DFT results

| Compound | Space group | Case | Theory | Remark | Result |
|---|---|---|---|---|---|
| As1 Lu1 O6 Sr2 | No. 225 | - | BLYP | - | mean electron effective mass 0.37 m_e |
| intermetallic WPd2Ag | No. 123 | -0.75% biaxial strain in the (001) plane | MACE-MPA-0 (machine-learned potential) | - | volume 15.9 Å³/atom |
| intermetallic Mg3Sc4Rh | No. 123 | - | DFT (PBEsol) | - | density of states within about 0.2 eV of the Fermi level 0.992 states/eV per atom; spin polarisation near the Fermi level 4.22 % |
| ZnZrO3 | R3c | - | HSE06 hybrid DFT | - | calculated band gap 5.53 eV |
| intermetallic Li4Co | No. 87 | - | r2SCAN meta-GGA | - | density 1.805 g/cm³; mean distance to the nearest neighbour 2.611 Å; lattice constant a 7.816 Å; lattice constant c 2.611 Å; mean distance from the Li site to its 2 nearest neighbours 2.611 Å |
| C2 Ge1 Si1 | No. 160 | at 5 GPa | HSE12s | - | calculated band gap 1.00 eV |
| Mg3 S2 Se1 | No. 63 | - | PET-OMAD-S (machine-learned potential) | - | energy of mixing from MgSe and MgS in the P63/mmc structure 9.289 meV/atom |
| Ga2AlBN4 | P-42m | - | SOGGA | - | lowest optical phonon at the zone centre (negative if imaginary) 197.8 cm⁻¹; mean electronic relative permittivity 5.550; long-wavelength refractive index (mean over directions) 2.356; birefringence (extraordinary less ordinary index) 0.030 |
| Ge5 Mo3 Si1 | No. 5 | - | DFT (PBEsol) | - | volume 14.6 Å³/atom |
| calcium nickel ruthenium silicide CaNiRuSi2 | No. 119 | - | DFT (PBEsol) | - | volume 15.6 Å³/atom |
| Br2 Cl1 In1 | No. 1 | - | PET-MAD-S 1.6+D3(BJ) (machine-learned potential) | without LO-TO splitting | highest zone-center phonon frequency 256 cm-1 |
| Cs1 K2 O8 P2 Sc1 | No. 164 | - | HSE12 | - | calculated smallest direct gap 6.957 eV |